DFT results

Compound & Case & Method & Remark & Hirshfeld magnetic moment of Mg [μ_B] & Total magnetization [μ_B] \\
\hline
Mg adatom on free-standing 1H-MoTe2 monolayer with a Mo monovacancy & transition state for permeation through the layer & r2SCAN+rVV10 & the spin state depends on the k-mesh & 0.02 & 2 \\